DFT results

Formula & Space group & Method & Result \\
\hline
tetragonal CoNi₃ & P4/nmm & r²SCAN & d ln M/d ln V 0.57; bulk modulus (K) 218 GPa \\
triclinic Gd₂MgCrO₆ & P1̄ & r2SCAN+U & mean Bader effective charge Q_B of Gd 2.15 e; mean Bader effective charge Q_B of Mg 1.75 e; mean Bader effective charge Q_B of Cr 2.08 e; mean Bader effective charge Q_B of O -1.36 e \\
monoclinic C₁₂H₁₆K₂MgN₁₂O₁₆ & C2/m & r2SCAN+rVV10 & energy above the convex hull 2 meV per atom; atomization energy per atom 4.95 eV per atom; ρ_calc 2.04 g/cm3 \\
tetragonal TiNi₅Ge & P4/mmm & r²SCAN & mean Bader effective charge Q_B of Ti 1.47 e; mean Bader effective charge Q_B of Ni -0.31 e; mean Bader effective charge Q_B of Ge 0.07 e \\